DFT results

wurtzite CuI, [0001] axis strained uniaxially by -0.8% by DFT-LDA → strain energy 0.340 meV atom⁻¹, uniaxial stress (tension positive) -0.518 GPa
Hg$_4$ZnS$_2$Te$_3$ (space group R3m) by PET-OMat-S (machine-learned potential) → B$_0$ 39 GPa